{"compound": "zinc-blende aluminum antimonide", "method": "OFR2", "speed of sound for longitudinal waves [km s⁻¹]": 4.79, "transverse sound velocity [km s⁻¹]": 2.69, "Debye temperature T_D [K]": 288, "experiment": "longitudinal speed of sound = 4.85 km/s (298 K), transverse speed of sound = 2.84 km/s, Debye temperature = 292 K (zincblende, 300 K)"}